DFT results

PBE+D3(BJ) predicts that a 2D form of monoclinic Bi2Sb2SeTe5 (space group C2/m) (layer number N = 1) has an ionization energy of 5.06 eV.

DFT-PBEsol gives a neutral In monovacancy (V_In) in rhombohedral InAlAsSb (space group R3m) (supercell size: 28 atoms) an average outward movement of the atoms coordinating the defect site of -0.267 Å and a maximum change in position of a host atom of 0.320 Å.